Computed values

Within CCSD(T)//ωB97X-D3(BJ), gas-phase dissociative attachment (e + YO(OH) → OH + YO⁻) (remark: not checked against measurements) is found to have an E_th (thermochemical, 0 K) of 3.18 eV.
An O vacancy (charge +2; 1.8 Å into the monoclinic HfO2 from the interface; nearest its centre are O at 1.5 Å, O at 2.2 Å and Hf at 2.2 Å) in a stack of monoclinic-phase (001) HfO2 on top of a-SiO2 was studied in PBEsol on HSE06 geometries (remark: atoms' shifts narrowly missed their lab check; one small model of the interface; atoms move off their sites), where its initial-state O 1s binding energy shift due to the defect, for a single atom 1.5 Å from the defect centre equals 1.88 eV, its defect-induced initial-state O 1s binding-energy shift for one atom 2.2 Å from the defect center (lower-valued of 2 site types at that distance) equals 0.82 eV, its initial-state O 1s BE shift due to the defect for the atom with the higher of 2 distinct values 2.2 Å from its center equals 1.19 eV, its initial-state Hf 4f binding energy shift due to the defect, for a single atom 2.2 Å from the defect centre equals 0.78 eV, its initial-state Hf 4f binding energy shift due to the defect, for a single atom 2.3 Å from the defect centre equals 1.25 eV and its initial-state Hf 4f binding energy shift due to the defect, for a single atom 2.4 Å from the defect centre equals 0.61 eV.
A Ga atom (bonded to 4 O at 1.81 to 1.93 Å) in amorphous phase of In-Ga-Zn-O with 2:2:1 cation stoichiometry (quenched, defect-free, sample ID 1) was studied in LAK on r²SCAN geometries (remark: such values missed their lab check; a learned potential made the glass), where its C_Q (e²qQ/h) of ⁷¹Ga equals 24.0 MHz.
Si:Bi (Fd-3m, [Bi] = 2.3×10²⁰ cm⁻³, 0.463% of Si sites) (neutral dopants arranged periodically, fixed undoped r2SCAN cell, without spin-orbit interaction) was studied in r2SCAN (remark: the same calculation in HSE06 missed its lab check), where its theoretical ΔE_g on doping (host-like band edges) equals -0.020 eV.
an adatom of H on free-standing monolayer MoSi2N4 was studied in dielectric-dependent range-separated hybrid r²SCAN (remark: such values missed their lab check), where its charge-state transition level (+/−) referenced to the VBM equals 1.58 eV, its charge-state transition level (+/−) under the CBM equals 1.27 eV and its vacuum-aligned ε(+1/-1) equals -4.44 eV.
A Li-on-In substitution in bixbyite diindium trioxide (C2 site of the In sublattice, net charge -2, 1x10^20 defects per cm^3, ignoring scattering by free electrons and holes) was studied in PBEsol (partly with r²SCAN force constants) + T-matrix and Boltzmann transport (remark: the same calculation in r2SCAN missed its lab check on dopants that give free carriers; the defect's scattering is probably a little low; the change in the bonds probably reaches beyond the atoms calculated; rough, as an atom is too loosely held to be harmonic), where its mean phonon-defect scattering rate τ⁻¹ at 0.5 THz from the force-constant perturbation V_K alone equals 0.098 ns⁻¹, its mean phonon-defect scattering rate τ⁻¹ at 1 THz from the force-constant perturbation V_K alone equals 5.9 ns⁻¹, its mean phonon-defect scattering rate τ⁻¹ at 1.5 THz from the force-constant perturbation V_K alone equals 39 ns⁻¹, its mean phonon-defect scattering rate τ⁻¹ at 2 THz from the force-constant perturbation V_K alone equals 64 ns⁻¹, its mean phonon-defect scattering rate τ⁻¹ at 3 THz from the force-constant perturbation V_K alone equals 48 ns⁻¹ and its mean phonon-defect scattering rate τ⁻¹ at 4 THz from the force-constant perturbation V_K alone equals 76 ns⁻¹.
Within PBEsol + Kubo-Greenwood, randomly located cobalt vacancy defects (V_Co) in CoAl (cobalt monoaluminide) (Pm-3m, #221) (12% of Co sites, equivalent to 6.1 per 100 total lattice sites, no thermal vibrations, isotropic average) (remark: not checked against measurements; over 15% unsure, as the sampled cells differ) is found to have an electrical resistivity in the T → 0 limit of 75.1 micro-ohm cm and a ρ_res/c (c = defect concentration) of 12 μΩ cm per % of sites.
Within r²SCAN+rVV10, a freestanding HfO2 membrane with (-111) faces and 2 cation layers, derived from the monoclinic P21/c polymorph (equilibrium in-plane lattice, per-area values based on the as-cut area, adsorbate-free) (remark: not checked against measurements) is found to have a ⟨d_bond⟩ in cation layer 1 from the surface (both faces averaged) of 2.093 Å.
cyclo[CH(SiH3)CHCHCHCH] adsorbate on the Si-terminated IrSi(011) facet (axes b < a < c) was studied in rev-vdW-DF2 (remark: some starts fell apart, so it may be short-lived), where its d_min(C–Si), adsorbate C to surface Si equals 1.92 Å, its d_min(C–Ir), adsorbate C to surface Ir equals 2.34 Å, its Si-H bond length of the adsorbed species equals 1.49 Å, its Si-C bond length of the adsorbed species equals 1.89 Å and its largest C-C bond length inside the adsorbate equals 1.56 Å.
Interstitial H in 2H-aluminium nitride (charge state -1, free-carrier scattering neglected, defect concentration 1 × 10²⁰ cm⁻³, directionally averaged) was studied in PBEsol (partly with r²SCAN force constants) + T-matrix and Boltzmann transport (remark: the same calculation in r2SCAN missed its lab check on dopants that give free carriers; the defect's scattering is probably a little low), where its lattice thermal conductivity κ_L at room temperature for a boundary mean free path of 20 nm equals 32.1 W/mK, its lattice thermal conductivity κ_L at room temperature for a boundary mean free path of 100 nm equals 78.9 W/mK and its lattice thermal conductivity κ_L at room temperature for a boundary mean free path of 1000 nm equals 158 W/mK.
Within optB86b-vdW, a parallel bilayer of boron phosphide on MoS2 in AbA Ab stacking (stacking notation starts at the bottom, capitals mark anions, common in-plane lattice imposed on the layers) (remark: not checked against measurements; sensitive to the choice of valence shells) is found to have an energy relative to AbA Bc stacking of 43.60 meV per unit cell and a vertical distance between the nearest atomic planes of adjacent layers of 3.576 Å.
Within CCSD(T)//ωB97X-D3(BJ), the gas-phase dissociative ionization e⁻ + NbOCl → NbCl + O⁺ + 2 e⁻ (remark: not checked against measurements; a large triples correction) is found to have an E_th (thermochemical, 0 K) of 21.17 eV.